Calculated properties

| Crystal | Space group | Method | Enthalpy of mixing ΔH$_{mix}$ from the P6222 end members MoSi$_{2}$ and MoGe$_{2}$ [meV per atom] |
|---|---|---|---|
| Mo$_{3}$Si$_{4}$Ge$_{2}$ | C2, monoclinic | HISS | 24.65 |